First-principles data

With DFT (PBEsol), we obtain for a film with its surfaces parallel to the (101) planes of Sc3Ru2Pt (approximately 12 Å thick, {310} in cubic notation, with iron replacing the outermost ruthenium) an average DOS within approximately ±0.2 eV of the Fermi level of 0.675 states/eV per atom, a DOS spin polarization near EF of -33.65 % and a maximum spin magnetic moment on a single atom of 2.702 μ_B. Calculations on Ag2Cu2TeO6 (space group C2/m) with DFT (PBEsol) (remark: not the ground state) yield a magnetic moment of 0.17 Bohr magnetons per atom. Calculations on Cu4Ge2S2TeSe3 (space group P1) with rMS-RPBEl (remark: doubtful: it includes the strain energy of another functional's geometry) yield a formation energy of -0.12 eV per atom. With r2SCAN+SOC, we obtain for Mg4La2NiAu (space group Amm2) an average DOS within approximately ±0.4 eV of the Fermi level of 0.578 states/eV per atom. Calculations on a film with its surfaces parallel to the (101) planes of RuIrCu (around 10 angstroms thick, outermost copper swapped out for nickel) with DFT (PBEsol) yield a workfunction of 4.85 eV. With rVV10, we obtain for a sheet of Li2RuBr6 (space group P-31m) (1 layer) a magnetic moment of 0.22 Bohr magnetons per atom. Calculations on the (110) surface of NbPdZn2 (space group P4/mmm) (6.1 Å film) with hybrid DFT (HSE06) (remark: doubtful: it includes the strain energy of another functional's geometry) yield an E_surf of 1.75 J/m^2. Calculations on Cu2AlS3 (space group Cm) with r2SCAN+SOC yield a calculated bandgap of 0.00 eV. Calculations on a neutral vacant selenium site (Va(Se)) (4-fold site) in Mn4CrSe8 (space group R-3m) (supercell of 26 atoms) with DFT (PBEsol) yield an average DOS within approximately ±0.4 eV of the Fermi level of 0.624 states/eV per atom, a DOS spin polarization near EF of -21.54 %, a net magnetic moment of the simulation cell (spin only) of 33.45 μ_B and a maximum spin magnetic moment on a single atom of 3.846 μ_B. With DFT (r2SCAN), we obtain for ZrTiV4N2 (space group Imma) an average DOS within approximately ±0.4 eV of the Fermi level of 0.795 states/eV per atom and an alloy formation enthalpy from the P4/nmm parent compounds TiV2N and ZrV2N of 30.04 meV atom⁻¹. Calculations on a (100)-oriented surface of In3PAs2 (space group Imm2) (thickness t = 8.5 Å) with DFT (r2SCAN) yield an E_surf of 0.61 J/m^2. With hybrid DFT (HSE06), we obtain for Li substituting for Ga (12-fold site) in ZrIrGa5 (space group P4/mmm) (1 in 20) (remark: doubtful) a substitution energy of -0.36 eV.